DFT results

the gas-phase reaction CoCp(CO)(thf) → CoCp(CO) + THF, thf: tetrahydrofuran / a collision-limit estimate on PBE0-D3(BJ) (remark: not checked against measurements; a ground state's spin is unsure; at the collision or kT/h limit) / log₁₀ of the upper-bound high-pressure-limit rate coefficient in s⁻¹ at 200 °C: 13.0
the Σ97 (5 5 12)[1-10] symmetric tilt grain boundary in bcc Mo / r2SCAN (remark: this method missed its lab check) / grain boundary energy per unit area: 1.678 J/m² / V<sub>exc</sub> per unit area: 0.21 Å
clean Ge0.875Sn0.125(001)-2×1, strained to the lattice of Ge (−1.9%), reaction BH3(g) → BH2* + H* (dissociative adsorption) at the two atoms of one dimer (bare Ge and bare Ge), 2.56 nm² cell / rev-vdW-DF2//r²SCAN+rVV10 (remark: not checked against measurements; one random arrangement of the alloy) / E<sub>ads</sub> of the unreacted molecule (negative = bound): -1.17 eV
clean TiN (100) facet, full inhibitor layer of 1-octanethiol (bound by OctSH → C8H17S* + ½ H2), 1.78 nm² surface unit cell, packing density 5.6 molecules/nm² / r²SCAN+rVV10 (remark: this method missed its lab check on layers' densities and losses; the layer may not be full) / mean reaction energy per molecule: -1.81 eV / reaction energy for refilling the vacancy left by the most weakly bound molecule: -1.98 eV